DFT results

crystal, space group, system, method, D(E) averaged from about 0.4 eV below to about 0.4 eV above E_F [states/eV per atom], DOS spin polarization near E_F [%], net magnetic moment of the simulation cell (spin only) [μ_B], largest local magnetic moment (spin contribution) [μ_B]
Fe9Co2Pt, P4/mmm, "Ni(Co), 1/4 substitution", r²SCAN, 0.487, -46.51, 57.14, 2.943